r²SCAN gives MgZnSnO₄ [Imma, No. 74] (at 300 K) a median MFP of heat-carrying phonons of 140 nm, a median vg of heat-carrying phonons of 3.5 km s⁻¹ and a median lifetime of heat-carrying phonons of 37 ps.

r²SCAN gives BaRhSbO6 [P312] (at 300 K) a median MFP of heat-carrying phonons of 19 nm, a median vg of heat-carrying phonons of 2.5 km s⁻¹ and a median lifetime of heat-carrying phonons of 9.4 ps.

r²SCAN+U gives Co₂(TeO₃)F₂ [Pnma, No. 62] (at 600 K) a median MFP of heat-carrying phonons of 12 nm, a median vg of heat-carrying phonons of 2.5 km s⁻¹ and a median lifetime of heat-carrying phonons of 4.2 ps.

r²SCAN+rVV10 predicts that MgGa₂Se₄ [R3̄m, No. 166] (at 600 K) has a median MFP of heat-carrying phonons of 19 nm, a median vg of heat-carrying phonons of 2.1 km s⁻¹ and a median lifetime of heat-carrying phonons of 7.8 ps.

r²SCAN+rVV10 predicts that BiInTe₂ [R3m, No. 160] (at 300 K) has a median MFP of heat-carrying phonons of 4.9 nm, a median vg of heat-carrying phonons of 1.1 km s⁻¹ and a median lifetime of heat-carrying phonons of 4.6 ps.

r²SCAN predicts that Mg2GaO2(BO3) [Pbam] (at 300 K) has a median MFP of heat-carrying phonons of 35 nm, a median vg of heat-carrying phonons of 4.3 km s⁻¹ and a median lifetime of heat-carrying phonons of 8.0 ps.

r²SCAN+rVV10 predicts that SrCa5Te6 [C2/m] (at 300 K) has a median MFP of heat-carrying phonons of 50 nm, a median vg of heat-carrying phonons of 2.0 km s⁻¹ and a median lifetime of heat-carrying phonons of 24 ps.

r²SCAN+U gives Ag₂MgMnO₄ [P2/m, No. 10] (at 300 K) a median MFP of heat-carrying phonons of 41 nm, a median vg of heat-carrying phonons of 4.0 km s⁻¹ and a median lifetime of heat-carrying phonons of 12 ps.

r²SCAN+U predicts that Ni2VO3(PO4) [Cm] (at 600 K) has a median MFP of heat-carrying phonons of 8.6 nm, a median vg of heat-carrying phonons of 3.5 km s⁻¹ and a median lifetime of heat-carrying phonons of 2.2 ps.

r²SCAN predicts that zircon-type DyVO₄ (at 600 K) has a median MFP of heat-carrying phonons of 16 nm, a median vg of heat-carrying phonons of 3.0 km s⁻¹ and a median lifetime of heat-carrying phonons of 5.0 ps.

r²SCAN gives Ga₂GeO₄F₂ [Pnma, No. 62] (at 300 K) a median MFP of heat-carrying phonons of 110 nm, a median vg of heat-carrying phonons of 3.6 km s⁻¹ and a median lifetime of heat-carrying phonons of 26 ps.

r²SCAN gives RuTa₂O₇F [Cmmm, No. 65] (at 300 K) a median MFP of heat-carrying phonons of 29 nm, a median vg of heat-carrying phonons of 3.7 km s⁻¹ and a median lifetime of heat-carrying phonons of 5.6 ps.

r²SCAN gives Y₄N₂Se₂S [C2/m, No. 12] (at 300 K) a median MFP of heat-carrying phonons of 35 nm, a median vg of heat-carrying phonons of 2.6 km s⁻¹ and a median lifetime of heat-carrying phonons of 12 ps.

r²SCAN+U gives SnVO(PO₄) [P1̄, No. 2] (at 300 K) a median MFP of heat-carrying phonons of 12 nm, a median vg of heat-carrying phonons of 2.5 km s⁻¹ and a median lifetime of heat-carrying phonons of 4.3 ps.

r²SCAN+U predicts that CuNi₉O₁₀ [P1̄, No. 2] (at 600 K) has a median MFP of heat-carrying phonons of 17 nm, a median vg of heat-carrying phonons of 3.5 km s⁻¹ and a median lifetime of heat-carrying phonons of 4.1 ps.

r²SCAN+rVV10 gives CuAlP₂S₆ [R3, No. 146] (at 600 K) a median MFP of heat-carrying phonons of 30 nm, a median vg of heat-carrying phonons of 3.6 km s⁻¹ and a median lifetime of heat-carrying phonons of 8.5 ps.

r²SCAN predicts that D019 WCo3 [P63/mmc] (at 300 K) has a median MFP of heat-carrying phonons of 25 nm, a median vg of heat-carrying phonons of 2.3 km s⁻¹ and a median lifetime of heat-carrying phonons of 13 ps.

r²SCAN gives CuPdP₂O₇ [C2/c, No. 15] (at 600 K) a median MFP of heat-carrying phonons of 13 nm, a median vg of heat-carrying phonons of 2.8 km s⁻¹ and a median lifetime of heat-carrying phonons of 4.3 ps.

r²SCAN predicts that MgScGaO₄ [Imma, No. 74] (at 600 K) has a median MFP of heat-carrying phonons of 68 nm, a median vg of heat-carrying phonons of 4.5 km s⁻¹ and a median lifetime of heat-carrying phonons of 12 ps.

r²SCAN predicts that GaAlS3 [Cc] (at 600 K) has a median MFP of heat-carrying phonons of 45 nm, a median vg of heat-carrying phonons of 2.7 km s⁻¹ and a median lifetime of heat-carrying phonons of 14 ps.

r²SCAN predicts that DyBi₂O₄I [P4/mmm, No. 123] (at 300 K) has a median MFP of heat-carrying phonons of 19 nm, a median vg of heat-carrying phonons of 1.9 km s⁻¹ and a median lifetime of heat-carrying phonons of 11 ps.

r²SCAN predicts that rhombohedral BaTiO₃ [R3m, No. 160] (at 300 K) has a median MFP of heat-carrying phonons of 31 nm, a median vg of heat-carrying phonons of 3.5 km s⁻¹ and a median lifetime of heat-carrying phonons of 8.0 ps.

r²SCAN gives GdAlO₃ [R3̄c, No. 167] (at 300 K) a median MFP of heat-carrying phonons of 4.2 nm, a median vg of heat-carrying phonons of 3.5 km s⁻¹ and a median lifetime of heat-carrying phonons of 1.7 ps.

r²SCAN gives Ba2NbWN5 [Cmc21] (at 600 K) a median MFP of heat-carrying phonons of 7.1 nm, a median vg of heat-carrying phonons of 2.2 km s⁻¹ and a median lifetime of heat-carrying phonons of 3.4 ps.